HSE06 on r2SCAN geometries predicts that an In atom (bonded to 5 O; 3.64 Å from the defect) at interstitial H (charge -1; as a hydroxyl; nearest metals In at 2.5 Å, Ga at 2.6 Å, Ga at 2.7 Å, In at 2.8 Å and Ga at 2.9 Å) in amorphous InGaZnO4 (remark: such values missed their lab check, which had only other elements; a learned potential made the glass; metals trap two of the electrons, and in HSE06 such forms are almost never as stable as charge +1) has a C_Q (e²qQ/h) of ¹¹⁵In of 134 MHz.